| Crystal | Symmetry | Functional | Atomic volume [Å³/atom] |
|---|---|---|---|
| CoAl3O6 | R3 | r2SCAN+rVV10 | 8.5 |